Calculations on MgLi7N3 in R-3m with r²SCAN yield a density of 1.93 g/cm³, an energy above competing phases of 13 meV/atom and a cohesive energy of 2.99 eV/atom.
With r²SCAN, we obtain for RuFeSb4 in P2/m a density of 8.44 g/cm³, an energy above competing phases of 44 meV/atom, a cohesive energy of 3.62 eV/atom and a states at Fermi level of 0.24 per eV per atom.
With r²SCAN, we obtain for hexagonal Gd2O2S in P-3m1 a density of 7.33 g/cm³, an energy above competing phases of -119 meV/atom and a cohesive energy of 6.76 eV/atom. In the lab, Gd2O2S (P-3m1) shows a density of 7.3 g/cm³ (Tb-activated phosphor).
With r²SCAN+rVV10, we obtain for Te2Cl in C2/m a density of 5.06 g/cm³, an energy above competing phases of 40 meV/atom and a cohesive energy of 2.42 eV/atom. When Te2Cl (Pnma) is measured, the density is 5.08 g/cm³ (single crystal, X-ray density, X-ray diffraction).